DFT results

Q: What does PBE give for a neutral W-on-Hf antisite defect (W_{Hf}) in ordered Hf0.5Zr0.5W2 (F-43m) (24-atom cell, from the pure elements)?
A: The formation energy E_f is 1.73 eV.

Q: What does r2SCAN give for a neutral Cl vacancy in Cs2Tl2Cl3F3 (R3m) (30-atom cell, from the pure elements) (remark: doubtful: it includes the strain energy of another functional's geometry)?
A: The formation energy E_f is 2.14 eV.

Task: estimate the r²SCAN+D3(BJ) result for a neutral N vacancy defect (Vac_{N}) (site 2 of 4) in Sc3Al2GaN6 (R3) (24-atom cell, from the pure elements) (remark: doubtful: it includes the strain energy of another functional's geometry).
Answer: formation energy E_f 4.75 eV

Q: What does MACE-MPA-0 (machine-learned potential) give for a neutral Hf vacancy defect (Vac_{Hf}) in Hf2Zr2TiN5 (C2/m) (30-atom cell, from the pure elements)?
A: The formation energy E_f is 2.75 eV.

Q: What does PBE+D3(BJ) give for a neutral Cu interstitial in trigonal Te (P3221) (27-atom cell, from the pure elements) (remark: doubtful)?
A: The formation energy E_f is 0.94 eV.

Q: What does PBEsol give for a neutral Nb-on-Si antisite in NbSi2 (P3212) (27-atom cell, Nb-rich)?
A: The formation energy E_f is 1.28 eV.

Q: What does r2SCAN give for a neutral C vacancy (site 3 of 6) in TiSiC2 (P3m1) (36-atom cell, from the pure elements)?
A: The formation energy E_f is 3.56 eV.

Q: What does r2SCAN give for a neutral Hf vacancy defect (Vac_{Hf}) in C11b Hf2Cu (under -1% of biaxial strain in the (001) plane, 27-atom cell, Cu-rich) (remark: doubtful: it includes the strain energy of another functional's geometry)?
A: The formation energy E_f is 3.11 eV.

Task: estimate the PET-OMat-S+D3(BJ) (machine-learned potential) result for a neutral Zn interstitial (Zn_{i}) in ordered Mg0.5Zn0.5Se (P3m1) (36-atom cell, from the pure elements).
Answer: formation energy E_f 1.95 eV

Task: estimate the PET-MAD-S 1.6 (machine-learned potential) result for a neutral Li vacancy defect (Vac_{Li}) in LiNbSO (Pmm2) (32-atom cell, from the pure elements).
Answer: formation energy E_f 1.48 eV

Task: estimate the PBEsol result for a neutral Ge vacancy defect (Vac_{Ge}) (site 5 of 5) in Sn3Ge5Si4 (P3m1) (36-atom cell, from the pure elements).
Answer: formation energy E_f 0.56 eV

Task: estimate the PBEsol result for a neutral O vacancy defect (Vac_{O}) (site 3 of 4) in LaYNb2O8 (C2) (24-atom cell, from the pure elements).
Answer: formation energy E_f 6.12 eV

Q: What does PBE+D3 give for a neutral interstitial Cu atom (Cu_{i}) in beta-Sn3N4 (28-atom cell, N-rich) (remark: doubtful: it includes the strain energy of another functional's geometry)?
A: The formation energy E_f is 1.02 eV.

Task: estimate the PET-OMat-S (machine-learned potential) result for a neutral Mo vacancy defect (Vac_{Mo}) (next to 3 S and 3 Se) in WMoS2Se2 (P3m1) (36-atom cell, from the pure elements) (remark: doubtful: it includes the strain energy of another functional's geometry).
Answer: formation energy E_f 5.05 eV

Q: What does PBE give for a neutral P vacancy defect (Vac_{P}) in NbP (I41md) (36-atom cell, Nb-rich) (remark: doubtful)?
A: The formation energy E_f is 1.93 eV.

Task: estimate the PBEsol result for a neutral O vacancy (site 2 of 2) in GaAl3O6 (R3) (40-atom cell, from the pure elements).
Answer: formation energy E_f 5.63 eV

Q: What does PBEsol give for a neutral Mo vacancy defect (Vac_{Mo}) in ordered W0.5Mo0.5N (P63/mmc) (32-atom cell, from the pure elements)?
A: The formation energy E_f is 0.74 eV.

Task: estimate the PET-OMat-S (machine-learned potential) result for a neutral Cl vacancy defect (Vac_{Cl}) (4-fold site) in orthorhombic PbCl2 (24-atom cell, Cl-rich).
Answer: formation energy E_f 3.14 eV

Q: What does LDA give for a neutral Si-on-Pd antisite defect (Si_{Pd}) (11-fold site) in TiPtPd2Si4 (Pm) (32-atom cell, from the pure elements)?
A: The formation energy E_f is 1.30 eV.

Q: What does PBEsol give for a neutral Ga-on-Al antisite in ZnAlGaSe4 (I-4) (35-atom cell, from the pure elements)?
A: The formation energy E_f is 0.61 eV.

Q: What does PET-OMat-S+D3(BJ) (machine-learned potential) give for a neutral N vacancy defect (Vac_{N}) (site 1 of 8) in ordered Ge0.5Si2.5N4 (Pm) (28-atom cell, from the pure elements)?
A: The formation energy E_f is 4.11 eV.

Task: estimate the PBE result for a neutral Al-on-P antisite defect (Al_{P}) (next to 3 Al and 1 Ga) in Ga3Al2P4As (Imm2) (30-atom cell, from the pure elements).
Answer: formation energy E_f 3.87 eV

Task: estimate the PBEsol result for a neutral Mg-on-Zn antisite defect (Mg_{Zn}) in MgZn2O3 (I-4m2) (under -2.4% of biaxial strain in the (001) plane, 30-atom cell, from the pure elements).
Answer: formation energy E_f -2.35 eV

Task: estimate the PET-OMat-S (machine-learned potential) result for a neutral Ni vacancy (next to 4 Ni) in Ni23B6 (Fm-3m) (29-atom cell, B-rich).
Answer: formation energy E_f 0.69 eV

Task: estimate the PBE+D3(BJ) result for a neutral In-on-Ga antisite in In3GaP4 (P1) (32-atom cell, from the pure elements) (remark: doubtful: it includes the strain energy of another functional's geometry).
Answer: formation energy E_f 0.35 eV

Task: estimate the r2SCAN result for a neutral Sr vacancy (11-fold site) in LiSr2Ge3 (Pnnm) (48-atom cell, from the pure elements) (remark: doubtful: it includes the strain energy of another functional's geometry).
Answer: formation energy E_f 2.80 eV

Task: estimate the rSCAN result for a neutral Si-on-C antisite defect (Si_{C}) in Si5C3 (P-43m) (32-atom cell, Si-rich) (remark: doubtful: it includes the strain energy of another functional's geometry).
Answer: formation energy E_f 1.29 eV

Task: estimate the r2SCAN result for a neutral Sn-on-Ge antisite in SnSi3Ge4 (P-43m) (32-atom cell, from the pure elements) (remark: doubtful: it includes the strain energy of another functional's geometry).
Answer: formation energy E_f 0.59 eV

Q: What does PBEsol give for a neutral Se vacancy defect (Vac_{Se}) (next to 3 Cu and 1 Zn) in CuZnSe2 (R3m) (28-atom cell, from the pure elements)?
A: The formation energy E_f is 1.51 eV.

Q: What does PW91 give for a neutral Mg-on-Ta antisite (site 1 of 2) in MgHfTa2O8 (C2) (24-atom cell, from the pure elements) (remark: doubtful: it includes the strain energy of another functional's geometry)?
A: The formation energy E_f is 8.12 eV.

Q: What does PET-OMat-S (machine-learned potential) give for a neutral Ti vacancy defect (Vac_{Ti}) in Sr2TiO4 (Fmmm) (under -2% of biaxial strain in the (110) plane (on the ordered crystal's own axes), 35-atom cell, from the pure elements)?
A: The formation energy E_f is 14.21 eV.

Task: estimate the SCAN result for a neutral Si vacancy defect (Vac_{Si}) (site 1 of 5) in CSi5 (P3m1) (24-atom cell, Si-rich) (remark: doubtful: it includes the strain energy of another functional's geometry).
Answer: formation energy E_f 2.79 eV